Computed values

Task: estimate the DFT-r2SCAN result for a neutral missing Se atom (next to 3 Ge and 3 Sb) in a sheet of Ge2 Sb2 Se5 (36-atom cell).
Answer: out-of-plane distance between the outermost atoms 13.52 Å, average outward displacement of the defect's nearest neighbors -0.043 Å and largest atomic shift in the host crystal 0.325 Å